[r2SCAN] InAl3P2As2 (#8), O dopant on a P site (O_{P}) (next to 3 Al and 1 In), on 1 of 8 sublattice sites: total spin magnetic moment of the cell = 1 μB, maximum spin magnetic moment on a single atom = 0.168 μB
[TASK] SrRuCoO6 (#149), neutral H interstitial (H_{i}), periodic cell with 27 atoms (remark: doubtful): total spin magnetic moment of the cell = 4 μB, maximum spin magnetic moment on a single atom = 1.489 μB